First-principles data

With PET-OMat-S+D3(BJ) (machine-learned potential), we obtain for Bi2Se2ICl (space group P3m1, trigonal) (1 + 1 superlattice) an atomic volume of 31.7 Å³ per atom.